interstitial H near SiO2 on Si-strained Si0.75Ge0.25(110), 0.1 Å into the Si0.75Ge0.25 from interface 2, bonded to 2 Si at charge +1, bonded to 1 Si at charge -1; HISS (remark: one site in one model; a metastable level in HSE06; its depth differs with its charge; the same calculation in HSE06 missed its lab check); E(+1/0) − EV, with EV of Si0.75Ge0.25: 0.88 eV
Si vacancy near the interface of coherently strained Si0.75Ge0.25 on a Si(001) substrate, 4.8 Å into the Si from interface 1, at a site bonded to 4 Si; HISS (remark: one site in one model; the same calculation in HSE06 missed its lab check); E(+1/0) − EV, with EV of Si0.75Ge0.25: 0.19 eV; E(0/-1) − EV, with EV of Si0.75Ge0.25: 0.61 eV; E(-1/-2) − EV, with EV of Si0.75Ge0.25: 0.94 eV
Si dangling bond back-bonded to one Ge, one O and one Si near the interface of HfO2/SiO2 on Si0.75Ge0.25(001) pseudomorphically strained to Si, 0.6 Å into the Si0.75Ge0.25 from interface 1, the upper (001) face of Si0.75Ge0.25 against SiO2; HISS (remark: one site in one model; the same calculation in HSE06 failed its lab check on Si and SiC); E(+1/0) − EV, with EV of Si0.75Ge0.25: 0.34 eV